| Formula | Space group | System | Theory | Result |
|---|---|---|---|---|
| ScGaAl₂N₄ | Pm, #6 | +1.6% biaxial strain in (001), no Poisson relaxation | PET-MAD-S 1.6 (machine-learned potential) | energy relative to the unstrained cell 7.551 meV/atom; mean in-plane stress, positive in tension 6.327 GPa |
| SiC | P6₃/mmc, #194 | - | non-SCC DFTB (tight binding) | energy relative to the P3m1 structure 1118 meV/atom |